When the C54-TiSi₂(001)/S (6.8 nm⁻²)/C54-TiSi₂(001) junction (listed from the bottom up, close-packed rows parallel, with a the shortest axis and c the longest) is calculated with DFT (r2SCAN) (remark: this method missed its lab check; an idealized interface; the parted faces rebuild; it has moments that may be an artifact; a lower structure may exist), the separation energy per unit area at the weakest plane is 1.03 J m⁻². We ran DFT (PBEsol) on the (10-13)[1-210] symmetric tilt grain boundary in hcp Re (remark: not checked against measurements) and found that its ideal work of separation is 6.79 J m⁻².